Crystal	Symmetry	Theory	Calculated direct gap E_g,dir [eV]
Au2ZnSiTe4	I-4, No. 82	GW (G0W0 from r2SCAN)	0.488